Y4AgTe2Se (space group #10) was studied in r2SCAN+rVV10, where its theoretical energy band gap equals 0.00 eV.